1. orthorhombic Ti2NbCo8Al in Fmmm, No. 69, +2% biaxial strain in the (001) plane: PBEsol volume 11.8 Å³/atom
2. BeZrIrAl in F-43m: PET-OMat-S (machine-learned potential) volume 15.1 Å³/atom
3. orthorhombic HfTa2C in Cmmm, No. 65, +3% uniaxial strain along [100]: SG4 volume 16.0 Å³/atom
4. Fe3GaCd2 in P4/mmm: PBEsol volume 14.2 Å³/atom